First-principles data

SCAN run on rhombohedral B₆P (R-3m) finished: computed smallest direct gap = 2.88 eV
rVV10 run on YNi2B2C (I4/mmm) finished: volume per atom = 11.1 Å³/atom